{"compound": "trigonal Al2AsSb", "space_group": "P3m1", "system": "neutral Al-site vacancy (next to 1 As and 3 Sb), 36-atom cell, from the pure elements", "method": "MACE-MPA-0 (machine-learned potential)", "defect formation energy [eV]": 1.82}
{"compound": "trigonal Sn2Si4C3Ge3", "space_group": "P3m1", "system": "neutral Sn-on-Si antisite defect (site 1 of 4), 36-atom cell, from the pure elements", "method": "DFT-PBE", "remark": "doubtful: it includes the strain energy of another functional's geometry", "defect formation energy [eV]": 1.32}
{"compound": "fluorite-type CoSi2", "space_group": "Fm-3m", "system": "neutral Co interstitial, 24-atom cell, Si-rich", "method": "DFT-PBEsol", "defect formation energy [eV]": 1.22}
{"compound": "trigonal NbWS2Se2", "space_group": "P3m1", "system": "neutral S-on-Se antisite defect (next to 3 W), 24-atom cell, from the pure elements", "method": "DFT (LDA)", "remark": "doubtful: it includes the strain energy of another functional's geometry", "defect formation energy [eV]": -0.74}